With GGA-PBEsol, we obtain for B₂AsBi (space group R3m) (uniaxially strained by -2% along [112̄0]) a total energy per atom referenced to zero strain of 4.432 meV per atom and an applied uniaxial stress (σ > 0 for tension) of -4.186 GPa. With PET-OMat-S (machine-learned potential), we obtain for BaCaAg2As2 (space group P-3m1) (+1.5% uniaxial strain along [11-20], other dimensions held) a total energy per atom referenced to zero strain of 1.966 meV per atom and an applied uniaxial stress (σ > 0 for tension) of 1.616 GPa. Calculations on ordered PbS₀.₂₅Te₀.₇₅ (space group R3̄m) (biaxially strained by +3% in the (0001) plane, cell otherwise fixed) with r²SCAN yield a total energy per atom referenced to zero strain of 17.35 meV per atom and an average in-plane stress (tensile positive) of 2.691 GPa. Calculations on keatite (silica) (space group P4₃2₁2) (uniaxially strained by -1.5% along [110]) with PET-OMat-S (machine-learned potential) yield a total energy per atom referenced to zero strain of 0.668 meV per atom and an applied uniaxial stress (σ > 0 for tension) of -0.935 GPa. With GGA-PBEsol, we obtain for β-MoB (space group Cmcm) (+0.8% uniaxial strain along [010]) a total energy per atom referenced to zero strain of 0.799 meV per atom and an applied uniaxial stress (σ > 0 for tension) of 3.260 GPa. With PET-MAD-S 1.6 (machine-learned potential), we obtain for wurtzite-stannite Cu2CdGeS4 (space group Pmn21) (+1% biaxial strain in the (010) plane, other dimensions held) a total energy per atom referenced to zero strain of 2.030 meV per atom and an average in-plane stress (tensile positive) of 1.604 GPa. Calculations on zinc metasilicate ilmenite (uniaxially strained by +2.4% along [0001]) with rigid-ion Morse (force field) yield a total energy per atom referenced to zero strain of 5.554 meV per atom and an applied uniaxial stress (σ > 0 for tension) of 8.090 GPa. Calculations on Ag2ClI (space group P3m1) (+1.5% uniaxial strain along [11-20]) with GFN1-xTB (tight binding) yield a total energy per atom referenced to zero strain of 0.532 meV per atom and an applied uniaxial stress (σ > 0 for tension) of 0.373 GPa. Calculations on vacancy-ordered double perovskite cesium platinum iodide (ε_biax = +1.5% in the (111) plane) with PET-MAD-S 1.6 (machine-learned potential) yield a total energy per atom referenced to zero strain of 1.130 meV per atom and an average in-plane stress (tensile positive) of 0.271 GPa. Calculations on ordered ZnS₀.₅Se₀.₂₅Te₀.₂₅ (space group P3m1) (uniaxially strained by +2% along [0001]) with Stillinger-Weber (force field) yield a total energy per atom referenced to zero strain of 2.786 meV per atom and an applied uniaxial stress (σ > 0 for tension) of 1.925 GPa. With r²SCAN, we obtain for RhSbS (space group Pmn21) (-0.75% uniaxial strain along [100]) a total energy per atom referenced to zero strain of 0.508 meV per atom and an applied uniaxial stress (σ > 0 for tension) of -1.035 GPa. With LDA, we obtain for Hg₆S₄SeTe (space group P3m1) (uniaxially strained by -1% along [112̄0]) a total energy per atom referenced to zero strain of 0.266 meV per atom and an applied uniaxial stress (σ > 0 for tension) of -0.364 GPa. Calculations on silver thiophosphate (space group I4̄2m) (ε_biax = -3% in the (001) plane) with SCAN+rVV10 yield a total energy per atom referenced to zero strain of 5.192 meV per atom and an average in-plane stress (tensile positive) of -1.399 GPa. With GGA-PBEsol, we obtain for ordered Si₀.₁₂₅Ge₀.₈₇₅ (space group P4̄m2) (uniaxially strained by -3% along [001]) a total energy per atom referenced to zero strain of 5.870 meV per atom and an applied uniaxial stress (σ > 0 for tension) of -2.555 GPa. With SevenNet-l3i5 (machine-learned potential), we obtain for alpha-PbO2-type SnO2 (space group Pbcn) (+2.4% uniaxial strain along [001]) a total energy per atom referenced to zero strain of 4.468 meV per atom and an applied uniaxial stress (σ > 0 for tension) of 4.847 GPa. Calculations on rock-salt zinc sulphide (space group Fm3̄m) (ε_biax = -1.6% in the (001) plane) with PET-OMat-S (machine-learned potential) yield a total energy per atom referenced to zero strain of 3.781 meV per atom and an average in-plane stress (tensile positive) of -2.401 GPa. With PET-OMat-S (machine-learned potential), we obtain for In3Al3P4As2 (space group P3m1) (+3% biaxial strain in the (0001) plane, other dimensions held) a total energy per atom referenced to zero strain of 20.11 meV per atom and an average in-plane stress (tensile positive) of 4.101 GPa. With HSE, we obtain for W₅Co (space group Cmmm) (uniaxially strained by -0.75% along [100]) (remark: doubtful) a total energy per atom referenced to zero strain of 1.072 meV per atom and an applied uniaxial stress (σ > 0 for tension) of -3.115 GPa. Calculations on KNaZn₃O₄ (space group Cm) (ε_biax = +2.25% in the (001) plane) with GGA-PBEsol yield a total energy per atom referenced to zero strain of 3.858 meV per atom and an average in-plane stress (tensile positive) of 2.131 GPa. With GGA-PBEsol, we obtain for Ba₃NiO₄ (space group R3̄c) (biaxially strained by +1% in the (0001) plane, cell otherwise fixed) (remark: doubtful) a total energy per atom referenced to zero strain of 2.032 meV per atom. Calculations on Ti5Al2C3 (space group R-3m) (+2% uniaxial strain along [11-20], other dimensions held) with PET-OMAD-S (machine-learned potential) yield a total energy per atom referenced to zero strain of 4.612 meV per atom and an applied uniaxial stress (σ > 0 for tension) of 5.598 GPa. With MACE-MPA-0+D3(BJ) (machine-learned potential), we obtain for C₄Cl₄S₃ (space group P1̄) (ε_biax = +1.5% in the (001) plane) (remark: doubtful: it relaxed to a cell whose proportions differ from the given one's by over 8%) a total energy per atom referenced to zero strain of 0.374 meV per atom and an average in-plane stress (tensile positive) of 0.169 GPa. With r²SCAN, we obtain for double perovskite Ba₂MgUO₆ (biaxially strained by +3% in the (111) plane, cell otherwise fixed) a total energy per atom referenced to zero strain of 21.37 meV per atom and an average in-plane stress (tensile positive) of 7.206 GPa. With CHGNet 0.3.0+D3(BJ) (machine-learned potential), we obtain for ordered CdSe₀.₅Te₀.₅ (space group P4̄m2) (uniaxially strained by +3% along [100]) a total energy per atom referenced to zero strain of 0.327 meV per atom and an applied uniaxial stress (σ > 0 for tension) of -0.013 GPa.